Formula  Symmetry  Case  Theory  Remark  Ballistic conductance at E − EF = -0.2 eV [G₀]  Ballistic conductance at E − EF = -0.1 eV [G₀]  Ballistic conductance at E − EF = +0.1 eV [G₀]  Ballistic conductance at E − EF = +0.2 eV [G₀]
Mo (molybdenum)  Im3̄m  freestanding [110]-oriented nanowire, 0.79 nm in diameter,, 14 atoms per unit cell, T = 300 K, transport along the wire axis  PBEsol on rescaled r²SCAN geometries  not checked against measurements  6.88  7.82  7.66  6.31
Ag (silver)  Fm3̄m  freestanding [100]-oriented nanowire, 1.06 nm in diameter,, 21 atoms per unit cell, T = 300 K, transport along the wire axis  DFT (r2SCAN)  not checked against measurements  9.32  9.92  8.40  7.64